Calculated properties

[TM] NbCoSi (No. 129): formation energy from the elements = -0.80 eV per atom
[DFT-LDA] SrCa2Zn9 (R-3m): formation energy from the elements = -0.27 eV per atom